Computed values

Crystal; Symmetry; Theory; Formation energy from the elements [eV per atom]
Mo2PdCu; #139; r²SCAN; 0.14
MgGa2GeN4; Pmn21; r²SCAN; -0.69